compound & space group & case & theory & result \\
\hline
ScZn₃GaO₆ & #160 & - & PET-MAD-S 1.6+D3(BJ) (machine-learned potential) & lowest optical phonon at the zone centre (negative if imaginary) 59.49 cm⁻¹; mean lattice thermal conductivity at 300 K 19.47 W/(m K); lattice thermal conductivity across the c axis at 300 K 23.94 W/(m K); lattice thermal conductivity along the c axis at 300 K 10.53 W/(m K); mean lattice thermal conductivity at 300 K with a single isotope of each element 20.44 W/(m K) \\
ordered MgS₀.₂₅Se₀.₇₅ & #47 & - & DFT-r2SCAN & lowest optical phonon at the zone centre (negative if imaginary) 90.50 cm⁻¹ \\
AgCd₂AlSe₄ & #121 & - & DFT-PBEsol & lowest optical phonon at the zone centre (negative if imaginary) 32.95 cm⁻¹ \\
Cr₅Pb & #65 & - & MACE-MPA-0 (machine-learned potential) & lowest optical phonon at the zone centre (negative if imaginary) 69.17 cm⁻¹ \\
NaLiGa₂Se₄ & #82 & - & DFT-PBEsol & lowest optical phonon at the zone centre (negative if imaginary) 55.19 cm⁻¹; mean electronic relative permittivity 5.735; long-wavelength refractive index (mean over directions) 2.395; birefringence (extraordinary less ordinary index) 0.054 \\
Ta2TiNb3 & R-3m & - & DFT-r2SCAN & lowest optical phonon at the zone centre (negative if imaginary) 122.5 cm⁻¹ \\
ordered Sn₀.₃₇₅Si₀.₆₂₅ & #160 & under an applied pressure of 4 GPa & DFT-r2SCAN & lowest optical phonon at the zone centre (negative if imaginary) 48.30 cm⁻¹ \\
ordered MgSe₀.₅Te₀.₅ & #160 & - & DFT-r2SCAN & lowest optical phonon at the zone centre (negative if imaginary) 50.03 cm⁻¹; mean lattice thermal conductivity at 300 K 13.45 W/(m K); lattice thermal conductivity across the c axis at 300 K 14.52 W/(m K); lattice thermal conductivity along the c axis at 300 K 11.32 W/(m K); mean lattice thermal conductivity at 300 K with a single isotope of each element 14.29 W/(m K) \\
NbPt₃ & #123 & - & DFT-PBEsol & lowest optical phonon at the zone centre (negative if imaginary) 84.91 cm⁻¹; resistivity from phonons at 300 K (in the basal plane) 8.351 μΩ cm; resistivity from phonons at 300 K (along c) 23.49 μΩ cm; electron-phonon coupling constant λ 0.467; electrons' mean free path at 300 K 6.845 nm \\
MgZnSe2 & R-3m & - & WC & lowest optical phonon at the zone centre (negative if imaginary) 60.92 cm⁻¹ \\
CdZn₃SeTe₃ & #160 & under an applied pressure of 2 GPa & DFT-PBEsol & lowest optical phonon at the zone centre (negative if imaginary) 27.77 cm⁻¹ \\
BiSbOS₂ & #129 & +3% biaxial strain parallel to (001), zero out-of-plane strain & rVV10 & lowest optical phonon at the zone centre (negative if imaginary) -167.9 cm⁻¹ \\